DFT results

According to r²SCAN on r²SCAN+rVV10 geometries, an I atom (bonded to In of the surface) of reacted SiH2I2 (split into H2ISi (on In and P) and I (on In)) on clean InP(110) (adsorbed at a surface density of 0.68 × 10¹⁴ per cm²) (remark: other products may be lower) has a ground-state partial charge on I from Bader analysis of -0.49 e, a final-state partial charge on I from Bader analysis, including the charge of the core hole of 0.14 e and an increase in the adsorbate's Bader electron population with the core hole (an overestimate of the charge transfer) of 0.34.
At the r²SCAN level, interstitial I in cubic Ni-Al compound Ni₃Al (Pm3̄m, #221) (another low site, I takes a site of Al and pushes that atom out, I next to 12 Ni, one Al atom moved from its own site to a site of Ni, host Ni displaced off the lattice sites, 0.04 Å from the nearest ideal Al site) (remark: run without spin, though r2SCAN would give the crystal moments) shows a partial charge on iodine from Bader analysis of 0.03 e and an I Bader volume of 17.0 Å³.
According to r²SCAN, I migration by the interstitial mechanism in Ti2N (P42/mnm) (at the highest saddle for diffusion along [001], I next to 6 Ti and 6 N) has a partial charge on iodine from Bader analysis of -0.83 e and an I Bader volume of 22.0 Å³.
According to r²SCAN on r²SCAN+rVV10 geometries, an I atom (bonded to Si) of intact adsorbed SiH2I2 on hydroxylated (0001) surface of wurtzite ZnO with 5.6 bridging OH groups per nm² (adsorbed at a surface density of 0.92 × 10¹⁴ per cm²) (remark: the slab has an unscreened polarization field; at best metastable, as a reacted form is lower; a bond of the surface opens) has a ground-state partial charge on I from Bader analysis of -0.52 e, a final-state partial charge on I from Bader analysis, including the charge of the core hole of 0.07 e and an increase in the adsorbate's Bader electron population with the core hole (an overestimate of the charge transfer) of 0.21.